Computed values

compound, system, method, remark, ¹⁷O quadrupolar coupling constant C_Q [MHz]
amorphous ternary oxide containing indium and gallium in a mole ratio of 2 to 1, "O atom (bonded to 2 In and 1 Ga at 1.83 to 2.22 Å), non-defective cell, melt-quench realization 1", LAK on r2SCAN geometries, such values missed their lab check; a learned potential made the glass, 4.38
amorphous oxide with a metal composition of In:Ga:Zn = 2:1:3, "O atom (bonded to 1 In, 1 Ga and 2 Zn; 3.49 Å from the defect) at an O vacancy holding two H (charge 0; as two H on metals; the missing O was bonded to 1 In, 1 Ga and 2 Zn; nearest metals Ga at 1.9 Å, Zn at 2.1 Å, Zn at 2.1 Å, In at 2.4 Å and Zn at 3.3 Å)", LAK on r2SCAN geometries, such values missed their lab check; a learned potential made the glass, 4.07
melt-quenched amorphous InGaZnO₄ (quench rate 3 K/ps), "O atom (bonded to 1 Ga and 3 Zn; to 1 In, 1 Ga and 2 Zn without the defect; 2.13 Å from the defect) at interstitial H (charge -1; as a hydroxyl; nearest metals Zn at 2.3 Å, Zn at 2.5 Å, In at 2.6 Å, In at 2.6 Å and Ga at 3.0 Å)", LAK on r2SCAN geometries, "such values missed their lab check; a learned potential made the glass; it may ionize in a larger cell; metals trap two of the electrons, and in HSE06 such forms are almost never as stable as charge +1", 1.57
amorphous ternary oxide containing indium and zinc in a mole ratio of 1 to 2, "O atom (bonded to 1 In and 3 Zn at 1.88 to 2.09 Å), non-defective cell, melt-quench realization 2", HSE06 on r2SCAN geometries, such values missed their lab check; a learned potential made the glass, 2.38